HSE06 run on MgGa2Te4 (C2) finished: computed electronic band gap = 2.26 eV